First-principles data

non-crystalline HfO2 with 6.7 surface OH groups per square nanometer, reaction [C4H9O3P]H* + Hf(NEtMe)4 → [C4H9O3P]Hf(NEtMe)3* + HNEtMe (Hf(NEtMe)4 = tetrakis(ethylmethylamido)hafnium) at a full inhibitor layer of butylphosphonic acid (bound by BuPO3H2 + OH* → PC4H10O3* + H2O; 3.3 per nm²), less one molecule per cell,, 1.19 nm² supercell; optB88-vdW//r2SCAN+rVV10 (remark: not checked against measurements; one patch of a glass that a learned potential made; other bonds change too; the separated products may be too high); reaction energy (from the separated reactants to the separated products) -1.42 eV